Calculated properties

According to optB88-vdW//rev-vdW-DF2, Al–ligand bond scission in Al(CH₃CH(CH₂)CH₃)Cl* yielding AlCl* and CH₃CH(CH₂)CH₃* on the Al/Ni-terminated (110) surface of NiAl (remark: the same calculation in rev-vdW-DF2 missed its lab check) has a barrier height from the adsorbed reactant to the transition state of 0.75 eV.

At the r²SCAN+rVV10//rev-vdW-DF2 level, the reaction Ti(NH3)Br4* → Ti(HBr)(NH2)Br3* on N/Ti-terminated TiN(100) (remark: the same calculation in rev-vdW-DF2 missed its lab check; further bonds break past the saddle) shows a barrier height from the adsorbed reactant to the transition state of 1.61 eV.

At the rev-vdW-DF2 level, the reaction CH2CNCH2* → CH2CN* + CH2* on Si-terminated IrSi(011) (axes b < a < c) (remark: this method missed its lab check) shows a barrier height from the adsorbed reactant to the transition state of 0.91 eV.

According to RPBE//rev-vdW-DF2, BN_ads → B_ads + N_ads on NbSi₂(101̄2), Si-terminated (remark: the surface itself rearranges) has a barrier height from the adsorbed reactant to the transition state of 0.95 eV.

According to optB88-vdW//rev-vdW-DF2, the reaction TaH(Cp)* → Ta(Cp)* + H* on Si-terminated TaSi2(10-12) (remark: the same calculation in rev-vdW-DF2 missed its lab check) has a barrier height from the adsorbed reactant to the transition state of 0.61 eV.

At the r²SCAN+rVV10//rev-vdW-DF2 level, dissociation of adsorbed TiBr₃ into adsorbed TiBr₂ and an adsorbed Br atom on Al-terminated γ-TiAl(110) (remark: the same calculation in rev-vdW-DF2 missed its lab check; the energy of spin polarization is rev-vdW-DF2's; the slab's lower magnetic state isn't used) shows a barrier height from the adsorbed reactant to the transition state of 0.40 eV.

At the optB88-vdW//rev-vdW-DF2 level, the reaction CH3NH2* → CH2NH2* + H* on Rh(111) (remark: the same calculation in rev-vdW-DF2 missed its lab check) shows a barrier height from the adsorbed reactant to the transition state of 0.86 eV and a TS energy vs. gas-phase reactant of -0.49 eV.

At the RPBE//rev-vdW-DF2 level, the reaction MoH(Cp)* → Mo(Cp)* + H* on Si-terminated tetragonal MoSi2(112) shows a barrier height from the adsorbed reactant to the transition state of 0.07 eV.

At the r²SCAN+rVV10//rev-vdW-DF2 level, CH₃N(ads) → CH₃(ads) + N(ads) on TiSi(210) (Si termination, b < c < a setting) (remark: the same calculation in rev-vdW-DF2 missed its lab check) shows a barrier height from the adsorbed reactant to the transition state of 1.81 eV.

At the RPBE//rev-vdW-DF2 level, the reaction MoOI* → MoO* + I* on Mo(111) shows a barrier height from the adsorbed reactant to the transition state of 0.72 eV.

At the rev-vdW-DF2 level, CH₃CO* dissociation to CH₃C* + O* at the (0001) surface of ruthenium (remark: this method missed its lab check) shows a barrier height from the adsorbed reactant to the transition state of 0.81 eV.

According to rev-vdW-DF2, the surface reaction OH_ad → H_ad + O_ad on the mixed Ru–Si termination of RuSi(110) (structure type CsCl) (remark: this method missed its lab check) has a barrier height from the adsorbed reactant to the transition state of 1.17 eV.